DFT results

We ran PBEsol on r2SCAN geometries on dissolved Ni in molybdenum silicide (MoSi2) (No. 139) (Δμi ≤ 0 and vacancy E_f ≥ 0 as the only bounds on the rich limits, no limits from other compounds) (remark: the same calculation in r2SCAN missed its lab check; may not be converged with the cell's size; this route is in doubt) and found that its activation energy for Mo-vacancy-mediated diffusion at equilibrium under Mo-rich conditions, referenced to the most stable site is 11.05 eV, its equilibrium activation energy for diffusion by the Si vacancy mechanism, relative to its most stable site (Mo-rich limit) is 2.53 eV, its equilibrium activation energy for diffusion by the Mo vacancy mechanism, relative to its most stable site (Si-rich limit) is 7.87 eV and its activation energy for Si-vacancy-mediated diffusion at equilibrium under Si-rich conditions, referenced to the most stable site is 4.77 eV.